Simulation summary

formula & symmetry & case & theory & remark & result & observed \\
\hline
Fe4C & #215 & using the Fe4N cell parameters & PBE & doubtful & N(E) within ~0.2 eV of EF 0.982 states/eV per atom & - \\
La3AlC & #221 & - & PET-OMat-S (machine-learned potential) & - & average volume per atom 28.1 Å^3/atom & - \\
ordered MoS1.5Se0.5 & #156 & -0.5% uniaxial deformation along [1-100] & PBE+D3(BJ) & - & strain energy 0.330 meV atom⁻¹; longitudinal stress in uniaxial tension (+) or compression (−) -1.046 GPa & - \\
Sr2HfZrO6 & Amm2 & - & PBEsol & - & average volume per atom 14.0 Å^3/atom & - \\
CaLaAlO4 & #107 & - & PBE0@PBE & - & computed Eg^dir 6.081 eV & - \\
GeHf3O8 & #10 & - & PBEsol+U & - & hole effective mass (harmonic mean over directions) 1.850 m0 & - \\
AgBiNI & #6 & under 1.5 GPa & PBE & - & average volume per atom 24.2 Å^3/atom & - \\
CsCuF2 & R-3m & - & SevenNet-0 (machine-learned potential) & - & average volume per atom 17.8 Å^3/atom & - \\
zinc-blende AlP & #216 & -4.5% axial strain along [110] at fixed cross-section & PBEsol & - & computed energy gap 1.03 eV & unstrained AlP (F-43m): band gap 2.52 eV (0 K, indirect) \\
ordered W0.75Mo0.25S1.5Se0.5 & #44 & - & rev-vdW-DF2 & - & computed energy gap 0.84 eV & - \\
ordered Sn0.5Si0.5O2 & #109 & - & PBE & - & a 6.467 Å; length of lattice vector c 5.936 Å; volumetric mass density 5.639 g cm⁻³; ⟨dNN⟩ 1.823 Å & - \\
cubic double perovskite Ba2BiSbO6 & - & -1.2% (001) biaxial strain & r2SCAN & - & hole effective mass (harmonic mean over directions) 0.625 m0; strain energy 4.718 meV atom⁻¹; mean in-plane stress σ∥ (positive = tensile) -3.793 GPa & - \\
Se & #152 & - & r2SCAN+rVV10 & - & incompressibility 21 GPa & bulk modulus 9.1 GPa (hexagonal, 298 K) \\
TaNbSe3 & #11 & - & PBE & - & shortest Se–neighbor distance in the first coordination shell 2.533 Å; maximum first-shell bond length around selenium 3.037 Å & - \\
Ca2ScNbO6 & #123 & - & PBEsol & - & average volume per atom 12.7 Å^3/atom & - \\
Y2O3 & #132 & using the Bi2O3 cell parameters & LDA & - & computed Eg^dir 0.445 eV & unstrained Y2O3 (cubic, Ia-3): band gap 5.6 eV \\